* ScZrNi (space group Cm, #8): r²SCAN mean Bader charge on scandium atoms 1.26 e, mean Bader charge on zirconium atoms 0.58 e, mean Bader charge on nickel atoms -1.85 e
* Na₂Pb₃ZrTe₆ (space group C2/m, #12): r2SCAN+rVV10 mean Bader charge on sodium atoms 0.84 e, mean Bader charge on lead atoms 0.79 e, mean Bader charge on zirconium atoms 1.83 e, mean Bader charge on tellurium atoms -0.98 e
* Ti3Nb2Ga (space group P-3m1): r²SCAN mean Bader charge on titanium atoms 0.87 e, mean Bader charge on niobium atoms -0.70 e, mean Bader charge on gallium atoms -1.21 e
* SrYIn₂ (space group P4/mmm, #123): r²SCAN mean Bader charge on strontium atoms 1.24 e, mean Bader charge on yttrium atoms 1.47 e, mean Bader charge on indium atoms -1.36 e
* C₁₃H₁₇ClN₄O₃ (space group P1̄, #2): r2SCAN+rVV10 mean Bader charge on carbon atoms 0.33 e, mean Bader charge on hydrogen atoms 0.12 e, mean Bader charge on oxygen atoms -0.71 e, mean Bader charge on nitrogen atoms -0.83 e, mean Bader charge on chlorine atoms -0.77 e
* full-Heusler Rh2MnSb (space group Fm-3m): r²SCAN mean Bader charge on rhodium atoms -0.64 e, mean Bader charge on manganese atoms 0.88 e, mean Bader charge on antimony atoms 0.40 e
* C₅H₄O₄N₂ (space group P2₁, #4): r2SCAN+rVV10 mean Bader charge on carbon atoms 0.42 e, mean Bader charge on hydrogen atoms 0.27 e, mean Bader charge on oxygen atoms -0.72 e, mean Bader charge on nitrogen atoms -0.17 e
* Mn₂AlO₆ (space group P3̄1m, #162): r2SCAN+U mean Bader charge on manganese atoms 2.04 e, mean Bader charge on aluminum atoms 2.60 e, mean Bader charge on oxygen atoms -1.11 e
* RuCu2Zn5 (space group I4/mmm): r²SCAN mean Bader charge on ruthenium atoms -0.55 e, mean Bader charge on copper atoms -0.16 e, mean Bader charge on zinc atoms 0.18 e
* NaInGeSe₄ (space group I4̄, #82): r2SCAN+rVV10 mean Bader charge on sodium atoms 0.86 e, mean Bader charge on indium atoms 1.11 e, mean Bader charge on germanium atoms 1.05 e, mean Bader charge on selenium atoms -0.75 e
* W₁₃Mn₃ (space group Amm2, #38): r²SCAN mean Bader charge on tungsten atoms -0.05 e, mean Bader charge on manganese atoms 0.20 e
* Ni7Zn3 (space group C2/m): r²SCAN mean Bader charge on nickel atoms -0.12 e, mean Bader charge on zinc atoms 0.28 e
* Sc4Se2S (space group Cmmm): r²SCAN mean Bader charge on scandium atoms 1.34 e, mean Bader charge on selenium atoms -1.79 e, mean Bader charge on sulfur atoms -1.76 e
* PtAu₂F₈ (space group P2₁/c, #14): r²SCAN mean Bader charge on platinum atoms 2.03 e, mean Bader charge on gold atoms 1.25 e, mean Bader charge on fluorine atoms -0.57 e
* β-Nb2C (space group P-31m): r²SCAN mean Bader charge on niobium atoms 0.99 e, mean Bader charge on carbon atoms -1.98 e
* C₁₄H₉CuN₆S (space group P1̄, #2): r2SCAN+rVV10 mean Bader charge on copper atoms 0.70 e, mean Bader charge on carbon atoms 0.43 e, mean Bader charge on nitrogen atoms -1.30 e, mean Bader charge on hydrogen atoms 0.10 e, mean Bader charge on sulfur atoms 0.14 e
* Fe₂IrSi (space group F4̄3m, #216): r²SCAN mean Bader charge on iron atoms 0.40 e, mean Bader charge on iridium atoms -1.48 e, mean Bader charge on silicon atoms 0.68 e
* RbGdCuSe₃ (space group Cmcm, #63): r2SCAN+rVV10 mean Bader charge on rubidium atoms 0.81 e, mean Bader charge on gadolinium atoms 1.82 e, mean Bader charge on copper atoms 0.42 e, mean Bader charge on selenium atoms -1.02 e
* Mn₂Ni₅Al (space group Fmmm, #69): r²SCAN mean Bader charge on manganese atoms 0.55 e, mean Bader charge on nickel atoms -0.59 e, mean Bader charge on aluminum atoms 1.85 e
* Ca₃RuGa₃ (space group C2/m, #12): r²SCAN mean Bader charge on calcium atoms 1.34 e, mean Bader charge on ruthenium atoms -1.15 e, mean Bader charge on gallium atoms -0.96 e
* Ni₂PdF₆ (space group P3̄1m, #162): r2SCAN+U mean Bader charge on nickel atoms 1.49 e, mean Bader charge on palladium atoms 1.37 e, mean Bader charge on fluorine atoms -0.73 e
* CrAlB₄ (space group Immm, #71): r²SCAN mean Bader charge on chromium atoms 1.10 e, mean Bader charge on aluminum atoms 2.42 e, mean Bader charge on boron atoms -0.88 e
* RbTl2AsBr6 (space group R-3): r2SCAN+rVV10 mean Bader charge on rubidium atoms 0.84 e, mean Bader charge on thallium atoms 0.70 e, mean Bader charge on arsenic atoms 1.09 e, mean Bader charge on bromine atoms -0.56 e
* Sr₂₂Nb₁₀O₄₇ (space group P1, #1): r²SCAN mean Bader charge on strontium atoms 1.61 e, mean Bader charge on niobium atoms 2.73 e, mean Bader charge on oxygen atoms -1.34 e